We ran HSE06 on r2SCAN geometries on an O atom (bonded to 2 In and 2 Zn; 2.65 Å from the defect) at interstitial H (charge +1; as a hydroxyl; nearest metals Ga at 2.4 Å, Zn at 2.5 Å, Zn at 2.7 Å, Zn at 2.8 Å and Ga at 2.9 Å) in amorphous InGaZnO4 (remark: such values missed their lab check; a learned potential made the glass; includes a lasting rearrangement of the glass; the sign means little, as η is near 1) and found that its oxygen-17 quadrupolar coupling C_Q is -2.86 MHz.